Simulation summary

wolframite nickel tungstate, Al dopant on a W site (Al_{W}), 25% Al | r2SCAN meta-GGA (remark: not the ground state) | total spin moment per cell 5 μB | largest atomic spin magnetic moment 1.579 μB
Al2 Pt3 Sc1 in No. 194 | DFT (PBEsol) | density of states within about 0.4 eV of the Fermi energy 0.291 states/eV per atom | polycrystalline shear modulus in the Voigt-Reuss-Hill approximation 77.43 GPa | Young's modulus (Voigt–Reuss–Hill average) 202.1 GPa | elastic modulus C11 304.6 GPa | elastic modulus C12 136.6 GPa | elastic modulus C13 108.7 GPa
Au5 Cu1 in No. 65 | SOGGA | density of states within about 0.2 eV of the Fermi energy 0.274 states/eV per atom
Ba1 Li2 S1 Se2 Si1 Te1 in No. 8 | HSE12s | reciprocal of the direction-averaged inverse hole effective mass 0.653 mₑ
C6 Nb1 Ta2 W3 in No. 8, Hf dopant on a W site (Hf_{W}) (site 2 of 3), 1 in 6 | PET-OMAD-S (machine-learned potential) | ΔE_sub 0.7 eV
Bi1 Ti7 in No. 139, Nb dopant on a Ti site (Nb_{Ti}) (next to 4 Bi and 8 Ti), 1 in 28 | HSE06 hybrid DFT (remark: doubtful: it includes the strain energy of another functional's geometry) | ΔE_sub 0.4 eV
Al4 Fe4 Ga4 Sc1 in No. 139, Tl dopant on an Al site (Tl_{Al}), 6.25% Tl | r2SCAN meta-GGA | density of states within about 0.4 eV of the Fermi energy 0.476 states/eV per atom | spin polarisation of the electronic states near the Fermi level -28.46 % | total spin moment per cell 30.67 μB | largest atomic spin magnetic moment 2.245 μB
Mg4Pt2InAl in P-6m2 | HSE06 hybrid DFT | density of states within about 0.4 eV of the Fermi energy 0.250 states/eV per atom
alpha-arsenic telluride, Re dopant on a Te site (Re_{Te}) (site 1 of 3), 1 in 18 | DFT-LDA (remark: doubtful: it includes the strain energy of another functional's geometry) | ΔE_sub 2.3 eV
AgAlS2 in P3m1, Bi substituting for Al, 1 in 9 | MACE-MPA-0 (machine-learned potential) | ΔE_sub 2.2 eV
CaHOAt in C2/m | DFT (PBEsol) | cell length a 12.22 Å | b-axis lattice constant 4.146 Å | c-axis lattice parameter 7.201 Å
D019 Ni3Sn (10-10), 13.6 Å film | DFT (PBEsol) | workfunction 4.5 eV
Ca2 Cu1 P2 Pd1 in No. 187, Pt dopant on a Pd site (Pt_{Pd}), 1 in 4 | HSE06 hybrid DFT (remark: doubtful) | density of states within about 0.4 eV of the Fermi energy 0.182 states/eV per atom
Ca3Pd4Bi2 in C2/m, neutral Pd vacancy (9-fold site), 36-atom cell | DFT (PBEsol) | density of states within about 0.4 eV of the Fermi energy 0.362 states/eV per atom
Ruddlesden–Popper bilayer strontium ruthenate in No. 68, Fe dopant on a Ru site (Fe_{Ru}), 1 in 8 | vdW-DF-cx | density of states within about 0.4 eV of the Fermi energy 0.468 states/eV per atom | spin polarisation of the electronic states near the Fermi level -1.66 % | total spin moment per cell 16.52 μB | largest atomic spin magnetic moment 3.653 μB
Fe1 Nb1 Ni2 (1 0 0) in No. 139, 9.0 Å film | optB86b-vdW | magnetic moment per atom 0.4 μB per atom
Nb1 W4 (1 1 0) in No. 12, 12.7 Å film | r2SCAN meta-GGA | calculated bandgap energy 0.0 eV
Cd2 Mg1 S2 Te1 (11-20) in No. 156, 4.2 Å film | HSE06 hybrid DFT | surface energy σ 0.3 J m-2
I6 Li2 Te1, neutral Te monovacancy (V_{Te}) in a sheet, 63-atom cell | DFT (PBEsol) | total spin moment per cell 2 μB | largest atomic spin magnetic moment 0.235 μB
Ge4 Hf1 Ti6 Zr1 in No. 38 | SCAN | density of states within about 0.4 eV of the Fermi energy 0.934 states/eV per atom
La2 Rh3 Zn1 in No. 166, In dopant on a Zn site (In_{Zn}), 1 in 4 | DFT-LDA | density of states within about 0.4 eV of the Fermi energy 0.488 states/eV per atom
Al3 Ga4 In1 N8 in No. 8, Mg dopant on an Al site (Mg_{Al}) (site 3 of 3), 1 in 9 | r2SCAN meta-GGA | cell length a 11.80 Å | b-axis lattice constant 3.197 Å | c-axis lattice parameter 11.12 Å | average distance from the impurity site to the 4 nearest atoms 2.049 Å | volumetric strain based on volume per atom 0.877 %
anatase hafnium oxide (1 1 0), 5.6 Å film | DFT (PBEsol) | ionization energy 6.7 eV
NaLiSeO4 in I-4 | HSEsol | calculated bandgap energy 6.1 eV